DFT results

Rh [Fm-3m, no. 225], interstitial H paired with Al substituting for Rh, 108-site supercell, 2.12 Å apart, sharing 4 host neighbours, H beside 5 Rh by r2SCAN (remark: not checked against measurements) -> binding energy E_b (positive values indicate an attractive interaction) -0.119 eV
clean iridium (111) surface, ordered monolayer of the alkyne C6H10 (R-C≡CH → RCC* + ½ H2, R = butyl), 3.93 molecules per nm², 1 per cell by optB88-vdW on rev-vdW-DF2 geometries (remark: not checked against measurements; a thicker slab probably binds a little more strongly) -> energy change per molecule on reaction of the gas with the uncoated surface (negative if energy is released) -1.86 eV
non-crystalline SiO2 bearing 4.1 surface OH groups per nm², reaction O-H* + (O)2Ta(NMe2)3* → (O)3Ta(NMe2)2* + HNMe2 (later ligand exchange; following O-H* + Ta(NMe2)5 → O-Ta(NMe2)4* + HNMe2 and then O-H* + O-Ta(NMe2)4* → (O)2Ta(NMe2)3* + HNMe2; the grafted Ta is bonded to two O of the surface), 1.45 nm² cell by HSE06-D3(BJ)//r²SCAN+rVV10 with a ωB97M-V cluster correction (remark: r2SCAN+rVV10 missed its lab check on barriers; a higher saddle may lie on the way; one patch of a glass that a learned potential made) -> E_a 0.69 eV, back-reaction barrier from the surface-bound products 0.93 eV, effective activation barrier E_eff (maximum height of any state above any preceding state, desorption included) 0.78 eV
cubic diamond (C), substitutional vanadium, charge -1, spin 1, about Td symmetry, nucleus: C with 4 C at 1.54 to 1.56 Å, 2.95 Å from the atom with the most spin, mean of 12 alike by r²SCAN on HSE06 geometries (remark: in a test radical the isotropic part was over 25% off the all-electron value) -> isotropic ¹³C hyperfine coupling constant 0.10 MHz, ¹³C anisotropic hyperfine parameter b (A∥ = a + 2b) 0.71 MHz
Ni3Si [Pm-3m, no. 221], Hf atom occupying a Si lattice site by PBEsol on r²SCAN geometries (remark: not checked against measurements) -> dissolution energy of Hf with elemental bulk Hf and Si as reference states 0.67 eV
monoclinic HfO2(-111) hydroxylated to 2.3 bridged and 2.3 terminal OH groups/nm², intact adsorbed SiF2, coverage 0.76 per nm² by r²SCAN on r²SCAN+rVV10 geometries -> ΔE_vac (adsorbate-covered minus adsorbate-free surface) 0.12 eV
elementary reaction Si3H8* → SiH3SiHSiH3* + H* on the Si-terminated (111) surface of C54-phase TiSi2 at a preadsorbed Br coverage of 8.8 nm⁻², 1.36 nm² cell by optB88-vdW//rev-vdW-DF2 (remark: the same calculation in rev-vdW-DF2 missed its lab check on clean surfaces' barriers; the layer has a lower arrangement that the search missed; the surface itself rearranges; counts from the reactant's rearranged layer; the top may be too high, as its layer is in a higher form than the reactant's; the search may have missed a lower arrangement of the layer; may include a further rebuilding of the surface; the layer is metastable; it binds differently on the clean surface; the clean surface's value is doubtful) -> change in apparent activation energy relative to the clean surface, both measured from the gas phase 2.40 eV
BAs [F-43m, no. 216], in shear on (001) along [100], other stresses relaxed by r2SCAN -> bond distance r_B–As (bond with the largest elongation, shear strain 37.2%) 2.294 Å, bond distance r_B–As (bond with the largest elongation, shear strain 38.5%) 2.299 Å, bond distance r_B–As (bond with the largest elongation, shear strain 40.2%) 2.303 Å, bond distance r_B–As (bond with the largest elongation, shear strain 42%) 2.292 Å
monoclinic ZrO2 [P2_1/c, no. 14], Si-Ti pair (Si_Zr–Ti_Zr), charge +1, spin 1/2, about C1 symmetry, nucleus: Zr with 7 O at 2.02 to 2.46 Å, 2.12 Å from the atom with the most spin by HSE06 (remark: a lower, rearranged state exists) -> quadrupole interaction constant eQV_zz/h for zirconium-91 37.6 MHz, EFG asymmetry (V_xx − V_yy)/V_zz 0.85, Voronoi atomic spin population ρ -0.015 electrons, local s-channel spin population (PAW-sphere projection) -0.002 electrons, spin-up minus spin-down p occupation in the atom's PAW sphere -0.001 electrons, d-projected spin magnetization within the atom's PAW sphere -0.010 electrons
reaction HfCpNCl2* → HfNCl2* + (Cp)* on Hf/N-terminated HfN(100) by RPBE//rev-vdW-DF2 (remark: this method puts whole depositions too far uphill) -> surface reaction energy ΔE, each adsorbate in its own cell -0.06 eV
elementary step Si3H8* → SiH3SiH2SiH2* + H* on NiSi(111) (Ni/Si termination) precovered with 1.9 ethylcyclopentadienyl (EtCp) per nm², 1.54 nm² cell by RPBE//rev-vdW-DF2 (remark: a lower path, on which other bonds change too, may exist; the reactant is unbound in this method, so this means little) -> E_TS − E_IS, with the adsorbed reactant as initial state 0.68 eV
zinc-blende GaP [F-43m, no. 216], Mg-O pair (Mg_Ga–O_P), charge -1, spin 1/2, about Cs symmetry, nucleus: P with 4 Ga at 2.35 to 2.36 Å, 5.95 Å from the atom with the most spin, mean of 2 alike by r²SCAN on HSE06 geometries -> Voronoi atomic spin population ρ 0.021 electrons